First-principles data

* amorphous SiO2 with 4.1 OH per nm², reaction [C4H12NSi]* + RuCpEt(CO)2 → [C4H12NSi]Ru(C5H5)Et(CO)* + CO (RuCpEt(CO)2 = dicarbonyl(cyclopentadienyl)(ethyl)ruthenium) at a full inhibitor layer of bis(dimethylamino)dimethylsilane (bound by SiMe2(NMe2)2 + H* → SiC4H12N* + C2H7N; 2.1 per nm²), 1.45 nm² cell: ωB97M-V//r2SCAN+rVV10 (remark: not checked against measurements; one patch of a glass that a learned potential made; the slab has a lower form) reaction energy (from the separated reactants to the adsorbed products) 0.45 eV, reaction energy (from the separated reactants to the separated products) 0.64 eV
* bare Ru(0001), reaction Si(NCO)4 → Si(NCO)3* + NCO*, 1.01 nm² cell: optB88-vdW//r2SCAN+rVV10 (remark: not checked against measurements) reaction energy (from the separated reactants to the adsorbed products, with the surface annealed) -1.93 eV
* (0001) face of 4H-SiC with a single hydrogen atom on every outermost silicon, reaction Si-H* + HfCp(NMe2)3 → Si-NMe2* + HfH(C5H5)(NMe2)2 (HfCp(NMe2)3 = (cyclopentadienyl)tris(dimethylamido)hafnium), in-plane cell area 0.98 nm²: ωB97M-V//r2SCAN+rVV10 (remark: not checked against measurements; on the hexagonally stacked one of this polytype's two terraces) reaction energy (from the separated reactants to the adsorbed products) -0.23 eV, reaction energy (from the separated reactants to the separated products) 0.57 eV, desorption energy of the gaseous product 0.80 eV
* bare Cu(110) slab, reaction MoCl5 → MoCl4* + Cl*, in-plane cell area 1.08 nm²: rev-vdW-DF2//r2SCAN+rVV10 (remark: not checked against measurements) reaction energy (from the separated reactants to the adsorbed products, with the surface annealed) -4.45 eV
* OH-terminated monoclinic HfO2(-111) (2.3 terminal and 2.3 bridging OH nm⁻²), reaction [C6H6N]* + HfCl4 → Cl* + [C6H6N]HfCl3 at a full inhibitor layer of aniline (bound by aniline + OH* → C6H6N* + H2O; 4.6 per nm²), in-plane cell area 1.31 nm²: r2SCAN+rVV10 (remark: not checked against measurements) reaction energy (from the separated reactants to the adsorbed products) -0.33 eV, reaction energy (from the separated reactants to the separated products) 0.38 eV
* bare Rh(111) slab, reaction [C6H6N]* + MoO2Cl2 → Cl* + [C6H6N]MoO2Cl at a full inhibitor layer of aniline (bound by aniline → C6H6N* + ½ H2; 3.0 per nm²), in-plane cell area 0.99 nm²: optB88-vdW//r2SCAN+rVV10 (remark: not checked against measurements; its electronic state is in doubt; r2SCAN+rVV10's magnetism here may be an artefact) reaction energy (from the separated reactants to the adsorbed products) -0.36 eV
* native oxide of Co metal (wurtzite CoO(0001) model, 5.7 bridging OH groups per nm²), reaction O-[C4H12NSi]* + Hf(NMe2)4 → O-Hf(NMe2)3* + [C4H12NSi]NMe2 (Hf(NMe2)4 = tetrakis(dimethylamido)hafnium) at a full inhibitor layer of bis(dimethylamino)dimethylsilane (bound by SiMe2(NMe2)2 + H* → SiC4H12N* + C2H7N; 2.8 per nm²), less one molecule per cell,, in-plane cell area 1.40 nm²: optB88-vdW//r2SCAN+rVV10 (remark: not checked against measurements; this method nearly closes the oxide's gap) reaction energy (from the separated reactants to the separated products) -0.34 eV
* hydroxylated (0001) surface of hexagonal La2O3 with 10.0 OH groups per nm², reaction Ru(tmm)(CO)3 → RuC7H6O3* (in which the surface's O-H bond parts; Ru(tmm)(CO)3 = tricarbonyl(trimethylenemethane)ruthenium) at a full inhibitor layer of butanethiol (bound by BuSH + OH* → C4H9S* + H2O; 5.8 per nm²), less one molecule per cell,, in-plane cell area 1.20 nm²: optB88-vdW//r2SCAN+rVV10 (remark: not checked against measurements; other bonds change too; the slab has a lower form; the surface has many forms, and lower ones may exist) reaction energy (from the separated reactants to the adsorbed products) 1.34 eV
* amorphous MoO3 with 4.1 OH per nm² (a model of molybdenum's native oxide), reaction O-H* + Mo(MeCp)(CO)2(NO) → O-Mo(CO)2(NO)* + MeCpH (Mo(MeCp)(CO)2(NO) = dicarbonyl(methylcyclopentadienyl)(nitrosyl)molybdenum), 1.46 nm² cell: rev-vdW-DF2//r2SCAN+rVV10 (remark: not checked against measurements; one patch of a glass that a learned potential made) reaction energy (from the separated reactants to the adsorbed products) -0.79 eV
* bare Mo(110), reaction Ta(NtBu)(NMe2)3 → Ta(NtBu)(NMe2)2* + NMe2* (Ta(NtBu)(NMe2)3 = (tert-butylimido)tris(dimethylamido)tantalum) at a full inhibitor layer of aniline (bound by aniline → C6H6N* + ½ H2; 2.6 per nm²), less one molecule per cell,, 1.54 nm² cell: rev-vdW-DF2//r2SCAN+rVV10 (remark: not checked against measurements) reaction energy (from the separated reactants to the adsorbed products) -1.29 eV
* bare TiN(100), reaction MoCl5 → MoCl4* + Cl* at a full inhibitor layer of benzenethiol (bound by PhSH → C6H5S* + ½ H2; 2.8 per nm²), 1.78 nm² cell: r2SCAN+rVV10 (remark: not checked against measurements; the inhibitors move aside, over an unknown barrier) reaction energy (from the separated reactants to the adsorbed products) -3.32 eV
* bare Co(0001), reaction [C2H5O]* + MoCl5 → Cl* + [C2H5O]MoCl4* at a full inhibitor layer of ethanol (bound by EtOH → C2H5O* + ½ H2; 5.4 per nm²), 1.47 nm² cell: optB88-vdW//r2SCAN+rVV10 (remark: not checked against measurements; its electronic state is in doubt) reaction energy (from the separated reactants to the adsorbed products) -1.19 eV
* amorphous Al2O3 with 7.2 OH per nm², reaction O-[C6H12BO2]* + MoO2Cl2 → O-MoO2Cl* + [C6H12BO2]Cl at a full inhibitor layer of pinacolborane (bound by HBpin + H* → BC6H12O2* + H2; 2.7 per nm²), 1.11 nm² cell: rev-vdW-DF2//r2SCAN+rVV10 (remark: not checked against measurements; one patch of a glass that a learned potential made; the slab has a lower form) reaction energy (from the separated reactants to the adsorbed products) 0.17 eV, reaction energy (from the separated reactants to the separated products) 0.53 eV
* a-WO3 with 4.1 OH/nm² (W native oxide model), reaction O-H* + MoCl5 → O-MoCl4* + HCl at a full inhibitor layer of acetic acid (bound by AcOH + OH* → C2H3O2* + H2O; 3.4 per nm²), less one molecule per cell,, in-plane cell area 1.46 nm²: rev-vdW-DF2//r2SCAN+rVV10 (remark: not checked against measurements; a product has no bond to the surface, and might desorb; may be too low, as electrons probably enter the slab's coarsely sampled conduction band; one patch of a glass that a learned potential made) reaction energy (from the separated reactants to the separated products) 0.29 eV
* hydrogen-passivated Si0.5Ge0.5(100)-(2×1) surface with a single H on every dimer atom, reaction Si-H* + PH2(tBu) → Si-PH(tBu)* + H2 (PH2(tBu) = (tert-butyl)phosphine), in-plane cell area 1.22 nm²: r2SCAN+rVV10 (remark: not checked against measurements; one random arrangement of the alloy) reaction energy (from the separated reactants to the separated products) -0.37 eV
* clean CoSi2(111) terminated by a Si-Co-Si trilayer, reaction MoO2Cl2 → MoO2Cl* + Cl* at a full inhibitor layer of (dimethylamino)trimethylsilane (bound by SiMe3(NMe2) → SiC5H14N* + H*; 2.7 per nm²), less one molecule per cell,, in-plane cell area 1.10 nm²: optB88-vdW//r2SCAN+rVV10 (remark: not checked against measurements) reaction energy (from the separated reactants to the adsorbed products) -2.77 eV
* bare W(110) slab, reaction [C2H5O]* + MoO2Cl2 → Cl* + [C2H5O]MoO2Cl* at a full inhibitor layer of ethanol (bound by EtOH → C2H5O* + ½ H2; 6.7 per nm²), less one molecule per cell,, in-plane cell area 1.48 nm²: optB88-vdW//r2SCAN+rVV10 (remark: not checked against measurements; other bonds change too; the reference layer relaxed to a lower form) reaction energy (from the separated reactants to the adsorbed products) -3.83 eV, reaction energy (from the separated reactants to the separated products) -0.22 eV
* β-Si3N4(0001) with 6.0 Si-H and 6.0 NH per nm², reaction Si-H* + MoF6 → Si-F* + MoHF5, 1.50 nm² cell: rev-vdW-DF2//r2SCAN+rVV10 (remark: not checked against measurements) reaction energy (from the separated reactants to the adsorbed products) -0.52 eV, reaction energy (from the separated reactants to the separated products) -0.19 eV, desorption energy of the gaseous product 0.33 eV
* Si(110):H with one Si–H bond per top-layer atom, reaction MoCl5 → MoCl5* (in which the surface's Si-Si bond parts), in-plane cell area 1.25 nm²: HSE06-D3(BJ)//r2SCAN+rVV10 (remark: not checked against measurements) reaction energy (from the separated reactants to the adsorbed products) -0.40 eV
* non-crystalline RuO2 skin on Ru(0001) carrying 3.8 OH groups per nm² (native oxide of ruthenium, modelled), reaction Ta(NMe2)5 → C10H29N5Ta* + H* (by C-H scission; Ta(NMe2)5 = pentakis(dimethylamido)tantalum), in-plane cell area 1.57 nm²: RPBE//r2SCAN+rVV10 (remark: not checked against measurements; its electronic state is in doubt; one patch of a glass that a learned potential made; other bonds change too) reaction energy (from the separated reactants to the adsorbed products) 1.42 eV